First-principles data

According to harmonic transition-state theory on RPBE//rev-vdW-DF2, the reaction Ti(CH3CH(CH3)O)* → Ti* + CH3CH(CH3)O* on Si/Ti-terminated C54-TiSi2(131) (axes a < b < c) has a log10 k_fwd (s⁻¹) at 200 °C of 6.8, a log10 k_fwd (s⁻¹) at 300 °C of 7.9, a log10 k_fwd (s⁻¹) at 400 °C of 8.6 and a log₁₀(k_−1/s⁻¹), reverse step, per site with θ = 1 for each reacting adsorbate, T = 300 °C of 12.2. According to r2SCAN+rVV10, oxygen-doped wurtzite Al0.75Sc0.25N (6.25% of the anion sites) with 2.08% compensating cation vacancies ((0001) film at +2% biaxial strain, one quasi-random Al35Sc12N45O3 cell, uniform polarization reversal through the layered hexagonal structure) (remark: not checked against measurements) has a ferroelectric switching energy barrier of 161.8 meV per formula unit and a ΔE between final and initial polarization states, E_final − E_initial, with dopants kept on their original sites of 9.6 meV per formula unit. According to rev-vdW-DF2 on r2SCAN+rVV10 geometries, one Kr atom in amorphous Nb2O5 (at one cell's bottleneck, in a ring of 5 Nb and 5 O atoms, centred 1.97 Å from the nearest atom of the undisturbed glass, closest contact Kr to O 2.53 Å) (remark: not checked against measurements; a learned potential made the glass; bonds of the glass change; one of the path's saddles is unconfirmed, so the barrier may be too low) has an ETS − E_gas for permeation (TS: highest point of the easiest path through the glass, gas: free-gas reference state) of 3.72 eV and a percolation barrier for diffusion through the glass, measured from the deepest site of 3.27 eV. At the BEEF-vdW on rev-vdW-DF2 geometries level, an ordered monolayer of the thiol C6H5F9S (R-SH → RS* + H*, R = 1H,1H,2H,2H-perfluorohexyl, H* on a surface anion) on bare GaN(10-10) surface (2.43 molecules per nm², 2 per cell) (remark: this kind of calculation missed its lab check; such changes were mostly too negative) shows a work function shift ΔΦ on coating (vacuum-level step, excluding band bending) of 0.05 eV. According to LAK on r2SCAN geometries, an In atom (bonded to 5 O; to 6 O without the defect; 2.55 Å from the defect) at interstitial H (charge +1; as a hydroxyl; nearest metals In at 2.6 Å, In at 2.6 Å, In at 2.6 Å, In at 2.7 Å and In at 2.8 Å) in In2O3 in the amorphous phase (remark: such values missed their lab check, which had only other elements; a learned potential made the glass) has a ¹¹⁵In NMR quadrupolar coupling parameter C_Q of -233 MHz. At the r2SCAN on HSE06 geometries level, Pd_Ga in β-Ga2O3 [#12] (charge -1, spin 1, on the Ga site with 6 O at a mean 2.00 Å, about Cs symmetry, nucleus: O with 3 Ga at 1.84 to 2.03 Å and 1 Pd at 2.17 Å, 2.17 Å from the atom with the most spin, mean of 3 alike) shows a ¹⁷O quadrupole coupling constant of -2.75 MHz and a net spin within the atom's Voronoi cell of 0.089 electrons. At the BEEF-vdW on rev-vdW-DF2 geometries level, an ordered monolayer of the phosphonic acid C4H11O3P (R-PO(OH)2 → RPO3* + H2, R = butyl) on bare Au(111) (3.92 molecules per nm², 2 per cell) (remark: this kind of calculation missed its lab check; such changes were mostly too negative; without the herringbone reconstruction) shows a work function change upon coating of 0.35 eV. At the binary-encounter-Bethe (BEB) theory on Hartree-Fock orbitals with an ωB97M-V threshold level, gaseous P(OH)(OiPr)2 (name: hydroxydiisopropoxyphosphine) (remark: not checked against measurements) shows a total ionization cross section at an incident electron energy of 70 eV of 22.3 Å², a total ionization cross section at an incident electron energy of 100 eV of 22.2 Å², a total ionization cross section at an incident electron energy of 200 eV of 18.2 Å², a total ionization cross section at an incident electron energy of 500 eV of 10.9 Å² and a total ionization cross section at an incident electron energy of 1000 eV of 6.67 Å².